| Compound | Symmetry | Method | Remark | Energy per atom referenced to the Pmma atomic arrangement [meV per atom] |
|---|---|---|---|---|
| Sc2CoNiZn2 | C2/m | WC | doubtful: it includes the strain energy of another functional's geometry | -4.600 |
| orthorhombic InAl | No. 59 | PET-OMAD-S (machine-learned potential) | - | -14.67 |